First-principles data

Task: estimate the SOGGA11 result for Ag10Te4SeS (C2) (at 3 GPa).
Answer: density of states within about 0.4 eV of the Fermi level 0.360 states/eV per atom

Task: estimate the PBEsol result for ZnHfO3 (R3c, rhombohedral) (remark: without LO-TO splitting).
Answer: highest zone-center phonon frequency 757 cm⁻¹